Calculated properties

HSE06 gives ordered Cs0.25Rb0.75PbBr3 [Im-3m, #229] a calculated band gap of 2.3 eV.
r2SCAN+D4 gives CaSb2F12 [C2, #5] a calculated band gap of 5.8 eV.
HSE06 predicts that a sheet of CaTlTeI [R3m] (2 layers) has a calculated band gap of 1.1 eV.
evGW0@PBEsol gives H3CdSBr3 [P1, #1] a calculated band gap of 4.5 eV.
HSE06 predicts that Y4Au5In [P4/mmm, #123] has a calculated band gap of 0.0 eV.
HSE06 predicts that AgBi2SbTe4 [I4/mmm, #139] has a calculated band gap of 0.0 eV.
HSE12s+SOC gives the (110) fluorite-type PtSn2 surface [Fm-3m, #225] (9.1-Å-thick slab) a calculated band gap of 0.0 eV.
LAK predicts that Ba4Rh2AgAuN2 [I4/mmm, #139] has a calculated band gap of 0.0 eV.
HSE06 gives Sr4Cd2BiSb3 [Cm, #8] a calculated band gap of 1.0 eV.
GAM predicts that Ba8AuIn2 [C2/m, #12] has a calculated band gap of 0.0 eV.
r2SCAN gives the (010) AgTeI surface [C2/m, #12] (4.2-Å-thick slab) a calculated band gap of 0.4 eV.
MN15-L predicts that YAl [Pm-3m, #221] has a calculated band gap of 0.0 eV.
HSE06 predicts that the (10-10) NbMnAs surface [P-62m, #189] (22.3-Å-thick slab) (remark: not the ground state) has a calculated band gap of 0.0 eV.
HSE12+SOC predicts that the (11-20) Sc4InGeC2 surface [P-6m2, #187] (4.9-Å-thick slab) has a calculated band gap of 0.0 eV.
PBEsol+DMFT predicts that V3W3N4 [P4mm, #99] has a calculated band gap of 0.0 eV.
HSE06 predicts that the (010) Hf3WC4 surface [C2/m, #12] (8.0-Å-thick slab) has a calculated band gap of 0.0 eV.